compound & symmetry & case & method & result & observed \\
\hline
intermetallic TmAuIn(101̄0) surface & P6̄2m & terminated by a half-occupied layer of TmAuIn over In & r²SCAN & vertical relaxation of surface thulium (negative towards the centre of the slab) -0.32 Å; vertical relaxation of surface indium (negative towards the centre of the slab) 0.45 Å; vertical relaxation of surface gold (negative towards the centre of the slab) -0.21 Å & - \\
Mn0.733Zn0.267Ni & Pm-3m & random alloy & r²SCAN & mean absolute spin magnetic moment within Mn atomic spheres 3.70 Bohr magnetons; mean absolute spin magnetic moment within Ni atomic spheres 0.89 Bohr magnetons & - \\
yttrium silver hafnium sulfide YAgHfS₄ & Imma & (011) slab, terminated by a half-occupied layer of Y over Ag, from the bulk band edges & HSE & electron affinity (EA) 2.94 eV & - \\
barium molybdenum oxide BaMo₃O₁₀ & P2₁/c & (001) slab, terminated by O over O and Ba & r²SCAN & azimuthally averaged tensile surface stress 0.4 N/m & - \\
barium hafnium oxide Ba₃Hf₂O₇ & I4/mmm & Hfᵢ center & DD-RSH-CAM & E(4+/2+) - E_VBM 5.26 eV; E_CBM - E(4+/2+) 1.15 eV & - \\
yttrium indium oxide Y₄In₂O & I4/mmm & (001) slab, terminated by Y over In & r²SCAN & vertical relaxation of surface yttrium (negative towards the centre of the slab) -0.07 Å & - \\
SbPO₄(001) surface & P2₁/m & terminated by Sb over 2 O, from the bulk band edges & r2SCAN+rVV10 & electron affinity (EA) 1.81 eV & - \\
Cr(111) surface & Pm3̄n & terminated by 3 Cr over Cr and, on the other side, terminated by Cr over 3 Cr & r²SCAN & surface energy γ̄ (mean of top and bottom surfaces) 3.93 J/m2; half the trace of the mean surface stress tensor (tensile positive) 3.3 N/m & Cr (bcc, Im-3m): mean surface energy = 2.2 J/m² \\